First-principles data

Crystal & Space group & Case & Method & Result \\
\hline
ScCo$_2$(10-10) slab & P6$_3$/mmc & slab thickness = 4.1 Å & PBEsol+DMFT & largest long-lived d-shell local moment in the paramagnetic state 1.530 μ_B; largest equal-time local magnetic moment of any d shell 1.802 μ_B \\
MnAl4 & - & (110) film, about 9 Å thick ({210} on the underlying cubic axes), with In for the outermost Al & PBEsol+DMFT & largest long-lived d-shell local moment in the paramagnetic state 1.925 μ_B; largest equal-time local magnetic moment of any d shell 2.579 μ_B \\
LaCr$_2$P$_2$ & I4/mmm & - & PBEsol+DMFT & largest long-lived d-shell local moment in the paramagnetic state 0.966 μ_B; largest equal-time local magnetic moment of any d shell 2.181 μ_B \\
Fe$_6$NiGaN$_2$ & Fm-3m & - & PBEsol+DMFT & largest long-lived d-shell local moment in the paramagnetic state 1.451 μ_B; largest equal-time local magnetic moment of any d shell 2.207 μ_B \\
Ba$_2$RuIrGa$_6$ & Fm-3m & Ni substitutional on Ru, 1 of 4 replaced & PBEsol+DMFT & largest long-lived d-shell local moment in the paramagnetic state 0.033 μ_B; largest equal-time local magnetic moment of any d shell 1.417 μ_B \\
Hf$_2$V$_2$C$_3$ & C2/m & - & PBEsol+DMFT & largest long-lived d-shell local moment in the paramagnetic state 0.119 μ_B; largest equal-time local magnetic moment of any d shell 1.735 μ_B; QP mass enhancement 1.138 \\
MgTiTa$_2$O$_8$ & C2 & - & PBEsol+DMFT & largest long-lived d-shell local moment in the paramagnetic state 0.034 μ_B; largest equal-time local magnetic moment of any d shell 1.175 μ_B \\
Fe$_2$Sb$_3$(10-11) slab & R-3c & slab thickness = 7.8 Å & PBEsol+DMFT & largest long-lived d-shell local moment in the paramagnetic state 1.902 μ_B; largest equal-time local magnetic moment of any d shell 2.348 μ_B; QP mass enhancement 2.994 \\
MgTi$_2$FeIr$_2$Ga$_2$ & P-4m2 & neutral Ti antisite on the Ir site (8-fold site), 32-atom host supercell & PBEsol+DMFT & largest long-lived d-shell local moment in the paramagnetic state 0.802 μ_B; largest equal-time local magnetic moment of any d shell 1.901 μ_B \\
MgCuS$_2$(11-20) slab & P3m1 & slab thickness = 5.7 Å & PBEsol+DMFT & largest long-lived d-shell local moment in the paramagnetic state 0.069 μ_B; largest equal-time local magnetic moment of any d shell 0.590 μ_B; QP mass enhancement 1.046 \\
CaCoSb2 & - & (101) film, about 8 Å thick (on the ordered crystal's own axes) & PBEsol+DMFT & largest long-lived d-shell local moment in the paramagnetic state 0.448 μ_B; largest equal-time local magnetic moment of any d shell 1.422 μ_B; QP mass enhancement 1.546 \\
CaIrFeGe$_2$ & I-4m2 & - & PBEsol+DMFT & largest long-lived d-shell local moment in the paramagnetic state 0.825 μ_B; largest equal-time local magnetic moment of any d shell 1.888 μ_B; QP mass enhancement 1.726 \\